Calculated properties

| crystal | space group | case | functional | remark | result |
|---|---|---|---|---|---|
| ordered In0.125Al0.875N | No. 8 | platinum atom occupying an indium lattice site (PtIn), an ordered alloy | r2SCAN | the spin is unsure | Pt site-projected magnetic moment inside the PAW augmentation sphere, defect charge +2 0.42 μ_B; Pt site-projected magnetic moment inside the PAW augmentation sphere, defect charge 0 1.36 μ_B; Pt site-projected magnetic moment inside the PAW augmentation sphere, defect charge -1 0.93 μ_B; Pt site-projected magnetic moment inside the PAW augmentation sphere, defect charge -2 0.47 μ_B |
| InP | - | defect pair of a selenium atom occupying a phosphorus lattice site and a phosphorus antisite on the indium site (SeP–PIn), charge +1, C3v symmetry, local vibrational mode: the 4th highest of 5, mostly of atoms other than the defect's P, in a phonon gap | r2SCAN | - | highest proportion of the mode's vibrational kinetic energy localised on any one of the 3 P neighbours 2.27 Å from the P of the defect 0.30; E_kin(atom)/E_kin(mode) for P at 2.27 Å from the defect P (rank 2 of 3 such atoms, largest share first) 0.30; weight in the mode's kinetic energy distribution (KED) of a single P at 2.27 Å from the defect P, 3rd highest of 3 such atoms 0.28 |
| gas-phase reaction of SnCl2 with HN(CH3)2 giving Sn(N(CH3)2)Cl and HCl | - | - | CCSD(T)//ωB97X-D3(BJ) | - | enthalpy of reaction at 298 K 59.6 kJ/mol |
| the gas-phase oxidative addition Pt(CH3)2(CO) + SiH2Cl2 → PtH(SiHCl2)(CH3)2(CO) | - | - | ωB97X-D3(BJ) | the bond is only partly broken in the product | reaction entropy ΔS_r (298 K, 1 bar) -176.0 J/(mol K); ΔZPE_rxn 6.4 kJ/mol |
| amorphous In-Zn oxide (In:Zn = 5:1) | - | In atom (bonded to 5 O at 2.00 to 2.47 Å), defect-free, quenched sample 5 | r2SCAN with semicore states | such values missed their lab check, which had only other elements; a learned potential made the glass | ¹¹⁵In quadrupolar coupling constant C_Q 261 MHz |
| bare GaN(10-10) surface | - | ordered monolayer of the thiol C11H24OS (R-SH → RS* + H*, R = 11-hydroxyundecyl, H* on a surface anion), 3.04 molecules per nm², 1 per cell | rev-vdW-DF2 | - | no. of gauche bonds in tails 0 per cell; average number of bonds between adsorbate and surface, N_b 1 per molecule; S_ads–Ga_surf bond distance 2.25 Å |
| the first transition state in the aqueous cleavage of the Si-O bond of Si(OH)F2-OH by H3PO4 with H3O⁺ | - | 3 further explicit waters, etchant at 1 mol/L, its parts already together, associative path; at this point: Si-O forms | ωB97M-V/SMD//B3LYP-D4 | - | Si–O(leaving group) Wiberg bond index 0.73; intrinsic atomic orbital partial charge on the central silicon atom 2.06 e; net atomic charge of the leaving O from IAO population analysis -0.87 e; Wiberg bond index of the forming Si–O bond 0.10 |
| Nb adatom on Ti(0001) | - | - | r2SCAN+rVV10 | this method missed its lab check on barriers; functionals disagree on its spin | E_a for hopping along the fast-diffusion direction 0.032 eV |
| monoclinic (P21/c) ZrO2 with Al on 12.5% of the cation sites and compensating vacancies on 3.12% of the O sites, with the dopants clustered on neighbouring sites | - | stress-free, Zr28Al4O62 cell | PBEsol | not checked against measurements | tr(ε_∞)/3 5.04 |
| TiB2 | No. 191 | gold atom occupying a titanium lattice site (AuTi) | r2SCAN | not checked against measurements; may not be converged with the cell's size | solution energy of Au relative to bulk Au and bulk Ti 7.78 eV |
| O2 adsorbed on Ir(111) precovered with 2.5 Me-amd per nm² | - | 1.61 nm² cell, Me-amd: N,N'-dimethylacetamidinate | RPBE//rev-vdW-DF2 | the same calculation in rev-vdW-DF2 missed its lab check on clean surfaces; an adsorbed state may be short-lived; the clean surface's cell may differ in width | change in adsorption energy relative to the clean surface (positive = weaker binding) -0.32 eV |
| CH3CH2I(a) → C2H5(a) + I(a) on the Ru(0001) surface with a preadsorbed oxygen density of 9.8 atoms/nm² | - | 1.02 nm² cell | harmonic transition-state theory on optB88-vdW//rev-vdW-DF2 | the same calculation in rev-vdW-DF2 missed its lab check on clean surfaces' barriers; a structure isn't fully relaxed; any barrier to entering the layer is left out | log10 γ (reaction probability per gas-phase collision with the surface, no blocking by the layer, 300 °C) 0.0 |
| CoSi | No. 198 | unsupported (110) film with a thickness of 0.62 nm, made, 12 atomic layers, both faces Si-terminated and cut 0.58 Å above the next Co/Si layer, with 3.7 N atoms/nm² adsorbed in an ordered layer on the top face | PBEsol on rescaled r2SCAN geometries | functionals differ widely on its moments | largest local magnetic moment on any atom 0.37 μ_B; minimum atomic magnetic moment m_min (negative when opposite to the largest moment) 0.00 μ_B; summed site magnetic moments Σm_i per 17-atom cell 0.87 μ_B |
| gaseous InBr3(thf) | - | name: tribromo(tetrahydrofuran)indium | binary-encounter-Bethe (BEB) theory on G0W0 levels//ωB97X-D3(BJ) | not checked against measurements | total electron-impact ionization cross section at 100 eV 27.6 Å²; total electron-impact ionization cross section at 200 eV 21.7 Å²; total electron-impact ionization cross section at 500 eV 12.7 Å²; total electron-impact ionization cross section at 1000 eV 7.71 Å² |
| amorphous SiO2 with 4.1 OH per nm² | - | reaction O-H* + SiMe(NMe2)3 → O-SiMe(NMe2)2* + HNMe2 (first ligand exchange), 1.45 nm² cell | rev-vdW-DF2//r2SCAN+rVV10 | not checked against measurements; one patch of a glass that a learned potential made | E(pre-reaction complex) − E(surface) − E(gas-phase reactant) -1.29 eV; energy of the separated products relative to the separated reactants -1.41 eV; energy change on going from infinitely separated reactants to surface-bound products, before any desorb -1.85 eV; volatile by-product desorption energy 0.44 eV |
| reaction Pt(CH3)2(cod)(g) + 10 NH3(g) → Pt(s) + 10 HCN(g) + 19 H2(g) | - | cod: 1,5-cyclooctadiene | RPBE//rev-vdW-DF2 | this method missed its lab check, putting depositions too far uphill | E_elec(products) − E_elec(reactants) 20.76 eV; reaction free energy at 200 °C with each gas at 1 bar 4.96 eV; reaction free energy at 300 °C with each gas at 1 bar 2.57 eV; reaction free energy at 400 °C with each gas at 1 bar 0.12 eV |